Calculated properties

crystal; symmetry; functional; energy of formation [eV per atom]; experimental value
Ni3Si; I4/mmm; GGA-PBEsol; -0.5; Ni3Si (Pm-3m): formation enthalpy = -149 kJ/mol (298 K)
monoclinic Na2Ga2S3Se; #5; LDA; -1.0; -
Zn2SnSiAs4; I-4; HSE; -0.3; -
HfCo2Cu; P4/mmm; GGA-PBEsol; -0.2; -
monoclinic zirconium tungsten selenide ZrWSe4; #10; rVV10; -0.7; -
LiTiCu4; F-43m; BEEF-vdW; 0.0; -
cubic intermetallic ScNbRu4; #216; r²SCAN; -0.2; -
CaGa2Bi2O7; R32; GGA-PBEsol; -1.8; -